DFT results

With r2SCAN+SOC, we obtain for the (11-20) surface plane of La₅NS₄ in R-3m (7.9 Å thick) an electronic density of states near the Fermi level (within about 0.2 eV) of 0.633 states/eV per atom.